O_N substitutional defect in the TaN(001)/m-HfO2(001)/TaN(001) heterostructure, topmost electrode plane facing the oxide at interface 1, 5 Ta ligands, Ns = 7.5×10¹³ cm⁻² by r2SCAN (remark: one site in one model) -> length of the O atom's shortest bond, to Ta 2.11 Å